DFT results

Crystal  Space group  Functional  Modulus of elasticity in shear [GPa]  Tensile modulus [GPa]
YIn$_3$S$_6$  R3, No. 146  r²SCAN  26  70
BaFe2P2  I4/mmm  r²SCAN  46  111